Simulation summary

[HSE06] Li3YF6 in R3: calculated VBM–CBM gap = 9.91 eV
[r²SCAN] monoclinic WO2I2 (tungsten dioxydiiodide) in C2/c, monoclinic: calculated VBM–CBM gap = 0.05 eV
[HSE06] tetragonal PbMoO4 (lead molybdate) in P4/nbm, tetragonal: calculated VBM–CBM gap = 3.03 eV
[DD-r²SCANH with spin-orbit coupling] rhombohedral perovskite BiAlO3: calculated VBM–CBM gap = 4.27 eV